PBE+D3(BJ) gives CdZnSeTe (P3m1) a calculated minimum direct band gap of 0.738 eV.
GFN1-xTB (tight binding) gives SnSi5C6 (P3m1) (uniaxial strain ∥ [11-20]: -3%) a hole effective mass (harmonic mean over directions) of 1.160 m0, an energy relative to the unstrained structure of 11.86 meV/atom and a uniaxial tensile stress (negative in compression) of -11.04 GPa.